Computed values

Q: What does r2SCAN+rVV10 give for Mo₂P₂Sb₃ (space group #123)?
A: The net magnetic moment μ is 0.0 μ_B/atom.

Task: estimate the DFT-r2SCAN result for InV₆Zn (space group #123).
Answer: net magnetic moment μ 0.0 μ_B/atom

Q: What does r2SCAN+rVV10 give for Cu₅S₄Y (space group #9)?
A: The net magnetic moment μ is 0.0 μ_B/atom.

Task: estimate the DFT-r2SCAN result for GeO₂Zr₂ (space group #2).
Answer: net magnetic moment μ 0.0 μ_B/atom